| Crystal | Symmetry | Method | ΔHf [eV atom⁻¹] |
|---|---|---|---|
| Hf2 Ru1 Tc1 | Fm-3m | r2SCAN | -0.70 |